Simulation summary

Crystal & Case & Method & net dipole moment [D] \\
\hline
gaseous Ir(Me-amd)(SiH3)2(CO)2 & Me-amd: N,N'-dimethylacetamidinate & ωB97X-D3(BJ) & 5.00 \\
gaseous IrO(C2H4)(acac) & acac: acetylacetonate & ωB97X-D3(BJ) & 4.79 \\